formula, symmetry, case, method, remark, isotropic hfcc a(³¹P) [MHz], ³¹P anisotropic hyperfine coupling constant b (A∥ = a + 2b) [MHz]
zinc-blende gallium phosphide, -, "N–vacancy complex (N_P–V_Ga), charge -1, spin 1, about C3v symmetry, nucleus: P with 4 Ga at 2.36 to 2.39 Å, 3.93 Å from the atom with the most spin, mean of 6 alike", DD-PBE0 on HSE06 geometries, the isotropic part lacks core polarization, 13.2, 8.16
cubic indium phosphide, #216, "N–H complex (N_P–Hᵢ), charge 0, spin 1/2, about C3v symmetry, nucleus: P with 4 In at 2.56 to 2.59 Å, 4.92 Å from the atom with the most spin, mean of 6 alike", DD-PBE0 on HSE06 geometries, the isotropic part lacks core polarization, 8.26, 1.93
4H-SiC, P63mc, "P on Si's site next to vanadium (V, which isn't a vacancy) on Si's site, 4H polytype, charge +1, spin 1/2, on the quasi-cubic site of Si and the quasi-cubic site of Si, about C1 symmetry, nucleus: P with 4 C at 1.78 to 1.82 Å, part of the defect, 3.12 Å from the atom with the most spin", DD-PBE0 on HSE06 geometries, the isotropic part lacks core polarization, 88.8, 5.48